Compound, System, Theory, Remark, Result
a 5-layer stack of BN in Ab Bc Ab Bc Ca stacking, "sites lettered from the bottom, anions in capitals", LDA, not checked against measurements; the LDA lacks long-range dispersion, interlayer E_bind (per interface) 10.29 meV/Å²
5-layer stack of WS2 in AbA BaB CbC BcB CbC stacking, "stacking order: bottom → top, anions: uppercase", LDA, not checked against measurements; the LDA lacks long-range dispersion, interlayer E_bind (per interface) 12.53 meV/Å²
"stack of α-In2Se3-type Ga2Se3 (fourfold side up), α-In2Se3-type Ga2Se3 (fourfold side up) and α-In2Se3-type Ga2Se3 (fourfold side down) (bottom to top) in AcBbA BaCcB CaAbC stacking", "stacking order: bottom → top, anions: uppercase", r2SCAN+rVV10, "not checked against measurements; rough, as the gap is nearly or fully closed", interlayer E_bind (per interface) 15.83 meV/Å²; dipole potential step (upper vacuum relative to lower vacuum) 1147.8 mV; 2D electric polarization along the upward surface normal 10.163 pC/m
5-layer stack of MoS2 in AbA BcB CaC AbA BaB stacking, "stacking order: bottom → top, anions: uppercase", r2SCAN+rVV10, not checked against measurements, interlayer E_bind (per interface) 22.19 meV/Å²; dipole potential step (upper vacuum relative to lower vacuum) -168.8 mV; 2D electric polarization along the upward surface normal -1.495 pC/m